DFT results

otherwise hydrogen-terminated Si(110) surface, reaction GeH3Cl(g) → GeH3* + Cl* (dissociative adsorption) at two bonded surface atoms (bare Si and bare Si), cell cross-section 1.25 nm² parallel to the surface
functional: transition-state theory on HSE06-D3(BJ)//r²SCAN+rVV10 with a CCSD(T) cluster correction
remark: r2SCAN+rVV10 missed its lab check on barriers
log rate (base 10, s⁻¹ per free site) with the gas at 1 Torr as the initial state, at 400 °C: 3.7
log rate (base 10, s⁻¹ per free site) with the gas at 1 Torr as the initial state, at 600 °C: 3.3
log rate (base 10, s⁻¹ per free site) with the gas at 1 Torr as the initial state, at 800 °C: 3.0
log rate (base 10, s⁻¹ per free site) with the gas at 1 Torr as the initial state, at 1000 °C: 2.9
log10 k (s⁻¹) for barrier crossing from the adsorbed state, 400 °C: 11.1
log10 k (s⁻¹) for barrier crossing from the adsorbed state, 600 °C: 11.4